First-principles data

With DFT (PBE), we obtain for hexagonal Sn6Ni6Dy (P6/mmm, No. 191) an E_form of -0.29 eV atom⁻¹.